crystal; space group; case; method; remark; result
MoSi2 (moly disilicide); I4/mmm; free-standing wire, 1.06 nm across and running along [100],, 21 atoms per unit cell, composition Mo7Si14; DFT (r2SCAN); "magnetic here, unlike the bulk, perhaps spuriously; functionals differ widely on its moments; its moments gain little, and may vanish with more k-points"; N(EF) 0.319 states/(eV atom)
CNH2_ads → CNH_ads + H_ads on aluminum-terminated theta-phase CuAl2(001); -; -; RPBE//rev-vdW-DF2; not checked against measurements; energy of reaction with all species adsorbed separately 0.19 eV
InP (indium(III) phosphide); -; point defect Au_In, M_tot = 3 μ_B at q = +1, M_tot = 2 μ_B at q = 0; hybrid DFT (HSE06); "the spin is unsure; such values missed their lab check"; "lattice relaxation energy in charge state +1, starting from the relaxed structure of charge state 0 0.14 eV; mean number of phonons emitted (Huang–Rhys factor) on relaxing in charge state +1 from the charge 0 geometry 12; accepting-mode phonon energy ħΩ for charge state +1, along the +1/0 configuration coordinate 10 meV; lattice relaxation energy in charge state 0, starting from the relaxed structure of charge state +1 0.15 eV; mean number of phonons emitted (Huang–Rhys factor) on relaxing in charge state 0 from the charge +1 geometry 12; accepting-mode phonon energy ħΩ for charge state 0, along the +1/0 configuration coordinate 11 meV"
fluorine interstitial (F_i) in amorphous In-Ga oxide with In:Ga = 1:1; -; site where it relaxes to a fluoride ion in charge state -1, F coordinated to two In atoms at 2.16 and 2.28 Å, EF at the CBM, relative to ½F2; DD-PBE0; "a learned potential made the glass; not checked against measurements; one site in one model"; charged-state formation energy (q = -1) -3.70 eV
amorphous InGaZnO4 of low density (4.75 g/cm³); -; O atom (bonded to 3 In at 2.01 to 2.13 Å), defect-free, quenched sample 6; HSE06 on r²SCAN geometries; "such values missed their lab check; a learned potential made the glass"; ¹⁷O NMR quadrupolar coupling parameter C_Q 4.68 MHz
silicon (100) surface in the 2×1 reconstruction with one fluorine atom bonded to each dimer atom; -; "C atom (in C5H13AlO; bonded to H, O and 2 C) of reacted AlMe2(OiPr) (turned into C5H13AlFO (with F from the slab, on Si)), coverage 0.85 × 10¹⁴ cm⁻²"; r²SCAN ΔSCF on r²SCAN+rVV10 geometries; "not checked against measurements; other products may be lower"; initial-state part of the C 1s shift (relative to C bonded to H, O and 2 C in gaseous AlMe2(OiPr)) 2.39 eV
clean Cu(111); -; "reaction [CH3S]* + Hf(NMe2)4 → NMe2* + [CH3S]Hf(NMe2)3 (Hf(NMe2)4 = tetrakis(dimethylamido)hafnium) at a full inhibitor layer of methanethiol (bound by MeSH → CH3S* + ½ H2; 6.1 per nm²), 1.48 nm² surface unit cell"; r²SCAN+rVV10; "not checked against measurements; the separated products may be too high"; reaction energy to the fully separated products, referenced to the separated reactants 1.53 eV
monoclinic hafnium dioxide; -; (Zr_Hf + O_i) complex, 0 charge state, on the oxygen site with 3 hafnium neighbors between 2.04 and 2.14 Å; DFT (r2SCAN); such values missed their lab check; "initial-state shift in O 1s core-electron binding energy (ΔCEBE) from its perfect-crystal value, for a single atom 1.1 Å from the defect center 2.27 eV; initial-state shift in O 1s core-electron binding energy (ΔCEBE) from its perfect-crystal value, for a single atom 1.6 Å from the defect center 2.65 eV; initial-state shift in O 1s core-electron binding energy (ΔCEBE) from its perfect-crystal value, for a single atom 2.0 Å from the defect center -0.08 eV; initial-state shift in O 1s core-electron binding energy (ΔCEBE) from its perfect-crystal value, for a single atom 2.2 Å from the defect center 0.12 eV; initial-state shift in O 1s core-electron binding energy (ΔCEBE) from its perfect-crystal value, for a single atom 2.4 Å from the defect center 0.08 eV; initial-state shift in O 1s core-electron binding energy (ΔCEBE) from its perfect-crystal value, for a single atom 2.9 Å from the defect center -0.06 eV"
pseudomorphic Zn on Au(110); -; -; DFT (PBEsol); "the same calculation in r2SCAN+rVV10 missed its lab check on wetting; includes a change of the substrate itself; a form with a torn or sheared substrate is lower"; "layer 1 addition energy per atom, relative to the equilibrium bulk metal (negative: wets) -0.55 eV; change in surface energy on adding the first monolayer, relative to the bulk metal -0.74 J/m^2; energy released per atom on forming the first monolayer from free gas-phase atoms (positive if exothermic) 2.13 eV; energy per atom to bury the first monolayer beneath the top substrate layer 0.03 eV"
methylated a-SiO2 (SiOCH model) with 2.8 Si-CH3 and 1.4 OH per nm²; -; benzotriazole adsorbed, 1.45 nm² surface unit cell; r²SCAN+rVV10; "one patch of a glass that a learned potential made; the slab may have a lower form"; "difference in cell dipole moment, after minus before adsorption (positive if its positive end points outward) 0.32 e Å; zero-point energy (ZPE) contribution to the adsorption energy 0.05 eV; molar entropy of adsorption (harmonic) at 250 °C and 1 bar -183 J/(mol K)"
amorphous indium gallium zinc oxide with an atomic ratio of In:Ga:Zn = 2:3:1; -; O atom (bonded to 3 Ga at 1.84 to 2.11 Å), no defects, quench #1; DFT (r2SCAN); "such values missed their lab check; a learned potential made the glass"; "¹⁷O NMR quadrupolar coupling parameter C_Q 4.31 MHz; quadrupolar asymmetry parameter ηQ 0.44"
HCHO on hydroxylated anatase TiO2(001) with 4.7 terminal OH per nm²; -; undissociated, 0.78 molecules/nm²; ωB97M-V//r²SCAN+rVV10; "not checked against measurements; the real surface's reconstruction is left out; at best metastable, as a reacted form is lower in r2SCAN+rVV10"; energy of adsorption, negative when adsorption is favorable -0.48 eV